[DFT-r2SCAN] OsRhAs2 (P21/m): density = 11.72 g/cm³, energy above competing phases = 203 meV/atom, cohesive energy = 5.05 eV/atom, states at Fermi level = 0.27 per eV per atom
[DFT-r2SCAN] triclinic CdBaAs2O7 (P-1, No. 2): density-of-states mass of the electrons = 0.41 mₑ, electron mass in the lightest direction = 0.36 mₑ, electron mass in the heaviest direction = 0.47 mₑ, electrons' distance to the next band at their edge = 2.32 eV, density-of-states mass of the holes = 6.01 mₑ, hole mass in the lightest direction = 1.03 mₑ
[PBEsol, harmonic] tetragonal BeRh2H2 (I4/mmm, No. 139): mean force constant of H by PBEsol = 57 N/m
[DFT-r2SCAN] monoclinic SnAlF5 (P2_1, No. 4): density = 4.25 g/cm³, energy above competing phases = 34 meV/atom, cohesive energy = 4.81 eV/atom
[DFT-PBEsol] D022 Ga3Ta: resistivity at 300 K = 27.1 μΩ cm
[DD-r²SCANH with spin-orbit coupling] Sr2BiVO6 (Cmc21): calculated band gap = 5.03 eV
[DFT-r2SCAN] tetragonal In6HoNa (P4/mmm, No. 123): density = 7.44 g/cm³, energy above competing phases = 33 meV/atom, states at Fermi level = 0.40 per eV per atom
[at 0 K, the Pockels tensor] triclinic VH2BO5 (P-1, No. 2): largest clamped Pockels coefficient r = 0.00 pm/V, largest clamped n³r over the permittivity along the field = 0.00 pm/V, clamped n³r in the best direction = 0.0 pm/V
[DFT-r2SCAN] CuCl (I41/amd): density = 3.85 g/cm³, energy above competing phases = 69 meV/atom, cohesive energy = 3.13 eV/atom [expt.: CuCl (F-43m): cohesive energy 143 kcal/mol, or 3.1 eV per atom (four-coordinate structure); CuCl (nantokite, F-43m): density 4.14 g/cm³ (measured specific gravity)]
[DFT-PBE] half-Heusler SnPtMg, wavelength: 633, thickness: 10: yellowness b* = 47, chroma C* = 47, share of sunlight that a flat surface absorbs = 28 %, transmittance of daylight through a film 10 nm thick = 65 %, width of the hyperbolic range of photon energy = 0.00 eV, contrast of the reflectance between polarisations at 633 nm = 0 points
[DFT-r2SCAN] trigonal Be2Ru2NiGe (P-3m1, No. 164): density = 8.77 g/cm³, energy above competing phases = 42 meV/atom, cohesive energy = 5.11 eV/atom, states at Fermi level = 0.36 per eV per atom
[DFT-r2SCAN] Mg3Cu2Sn3 (Amm2): calculated band gap = 0.00 eV
[DFT-HSE06] tetragonal GaSbO4 (I4_1md, No. 109): volume = 10.7 Å³ per atom
[at 0 K, r²SCAN] Rb2NbO3(OH) (P1): largest clamped Pockels coefficient r = 16.88 pm/V, clamped n³r in the best direction = 98.0 pm/V, largest clamped n³r over the permittivity along the field = 6.63 pm/V
[DFT-r2SCAN] cubic BeLiSb (F-43m, No. 216): calculated least direct gap = 2.25 eV
[r²SCAN, averaged at 300 K] hexagonal ordered W0.5Mo0.5Te2 (P-6m2, No. 187): mean hole mass = 0.77 mₑ